Simulation summary

According to ωB97M-V with measured sublimation enthalpies and rev-vdW-DF2's formation energy of the solid, the reaction Co(Me-amd)2(g) + 6 SiH2Cl2(g) → CoSi2(s) + 2 CH3NC(CH3)NCH2(g) + 4 SiHCl3(g) + 5 H2(g) (Me-amd: N,N'-dimethylacetamidinate) (remark: this method missed its lab check) has a ΔH$_{rxn}$(298 K) of -0.37 eV.
According to PBEsol on r2SCAN+rVV10 geometries, TiO$_{2}$ in the rutile structure with Al on 1 of the Ti sites and H on 1 of the interstitial sites in 8 formula units (lowest arrangement found, stress-free, space group P1, the ideal rutile cell's axes a ≤ b) (remark: not checked against measurements) has an average BEC of O along a of -2.77 e, a site-averaged b-axis Born effective charge of oxygen of -2.84 e, a ⟨Z*$_{cc}$⟩ of O of -3.30 e, an average BEC of H along a of 0.76 e, a site-averaged b-axis Born effective charge of hydrogen of 0.59 e and a ⟨Z*$_{cc}$⟩ of H of 0.46 e.
At the LAK + Landauer transport level, interstitial C at the asymmetric 53° grain boundary (12 -10 -2 3)/(-4 -6 10 13) in hcp Ru (site ranked 10 of 123 from the most stable by a learned potential, 0.77 solute atoms per nm²) (remark: the same calculation in r2SCAN missed its lab check on pure metals' clean boundaries; it moved off that site as it relaxed) shows a solute-induced increase in specific grain boundary resistance of -0.006 fΩ m², a resistance–area product (RA) of 0.789 fΩ m², an average reflection probability of electrons arriving from the (12 -10 -2 3) grain of 52.0 %, an average reflection probability of electrons arriving from the (-4 -6 10 13) grain of 59.2 % and a G/A (Landauer) of 0.7047 ×10¹⁵ S/m².
At the r2SCAN ΔSCF on r2SCAN+rVV10 geometries level, a Cl atom (bonded to 3 Pt of the surface; one of 2 alike) of the adsorbed product of the step MoO2Cl* → MoO2* + Cl* (earlier: MoO2Cl2 dissociates at its bond to Cl) on bare Pt(111) slab (coverage 0.94 per nm²) (remark: not checked against measurements; the program warned about the relaxation's electronic state; the product may have lower forms) shows a Cl 2p3/2 BE shift (after adding the work function of the surface without adsorbates, reference: Cl attached to Mo in MoO$_{2}$Cl$_{2}$ vapor) of -2.44 eV, an initial-state contribution to the Cl 2p3/2 core-level shift relative to Cl bonded to Mo in gas-phase MoO$_{2}$Cl$_{2}$, with the work function of the adsorbate-free surface added of 1.01 eV and an electronic relaxation part of the work-function-corrected chlorine 2p3/2 XPS shift vs. Cl attached to Mo in MoO$_{2}$Cl$_{2}$ vapour (Φ of the adsorbate-free surface added) of -3.45 eV.
At the scalar-relativistic MP2 level, an isolated pair of neutral B and Al atoms (lowest electronic state found, relative to the separate atoms) (remark: not checked against measurements) shows a potential energy of interaction with the atoms 0.3 Å apart of 747.4 eV, a potential energy of interaction with the atoms 0.35 Å apart of 532.9 eV, a potential energy of interaction with the atoms 0.4 Å apart of 384.9 eV, a potential energy of interaction with the atoms 0.45 Å apart of 281.9 eV, a potential energy of interaction with the atoms 0.5 Å apart of 209.6 eV and a potential energy of interaction with the atoms 0.6 Å apart of 121.8 eV.
At the HSE06 level, the Si-N pair (Si$_{\mathrm{Hf}}$–N$_{\mathrm{i}}$) in monoclinic HfO$_{2}$ (charge 0, spin 1/2, about C1 symmetry, nucleus: Hf with 6 O at 2.03 to 2.21 Å and 1 N at 2.32 Å, 2.32 Å from the atom with the most spin) (remark: this charge is never the stable one; the isotropic part lacks core polarization) shows an isotropic hyperfine coupling constant of ¹⁷⁷Hf of -13.2 MHz and a dipolar ¹⁷⁷Hf hyperfine coupling constant T (A∥ = a$_{iso}$ + 2T) of -1.07 MHz.
According to vdW-DF2, Pt(MeCp)Me3 adsorbed on bare TiN(111), ending in Ti (coverage 1.08 per nm², intact) (remark: the program warned about an electronic state; partly dissociated, with a bond stretched by over 18%; at best metastable, as a reacted form is lower in r2SCAN+rVV10) has a minimum C-Ti distance between adsorbate C and surface Ti of 2.11 angstrom.
According to r2SCAN+rVV10, silicon (100) surface, initially bare with p(2×2) buckled dimers, with 6.8 × 10¹⁴ Br atoms/cm² adsorbed (1.18 nm² cell) (remark: this method missed its lab check on level shifts) has a modification-induced vacuum level shift, measured against the potential deep inside the slab of 0.43 eV.
According to RPBE-D3//r2SCAN+rVV10, CO/a-SiO$_{2}$ (2.1 OSiMe3 nm⁻², 2.1 OH nm⁻²) (coverage 0.69 per nm², intact) (remark: not checked against measurements; one small patch, and a learned potential made the glass; the surface is metastable, as it has a lower form; at best metastable, as a reacted form is lower in r2SCAN+rVV10) has an adsorption energy, defined as E(adsorbate/surface) − E(surface) − E(free adsorbate) of -0.17 eV.
According to HSE06 ΔSCF on r2SCAN geometries, an O atom (neighbours Ga at 1.89 Å (which has 4 O), Zn at 1.99 Å (4 O), Zn at 2.02 Å (4 O), Ga at 2.08 Å (5 O)) in amorphous phase of InGaZnO$_{4}$ (270 K/ps quench) (defect-free, quenched sample 8) (remark: not checked against measurements; a learned potential made the glass) has a ΔBE(O 1s) relative to the O mean in the defect-free film of 0.40 eV.
At the ωB97M-V/SMD//B3LYP-D4 level, the first intermediate in the aqueous cleavage of the Si-O bond of SiF2-O in the ring SiF2O(SiH2O)3 (a cluster model of SiO2) by HF (3 further explicit waters, etchant at 1 mol/L, associative path; at this point: adduct) shows a WBI of the Si–O bond to the leaving group of 0.65, an IAO charge on the central Si atom of 2.00 e and an IAO charge on the leaving O of -1.00 e.
At the binary-encounter-Bethe (BEB) theory on Hartree-Fock orbitals with an ωB97M-V threshold level, gaseous HfHCl2 (name: dichlorohydridohafnium) (remark: not checked against measurements; Hartree-Fock's electronic state may differ from DFT's) shows a peak value of the total electron ionisation cross-section Q$_{ion}$ of 10.9 Å² and an electron energy at the ionization cross section maximum of 67 eV.